Q: What does PBEsol-1/2 give for Ba₄TiP₄ (P-43n)?
A: The PBEsol-1/2 band gap is 1.95 eV.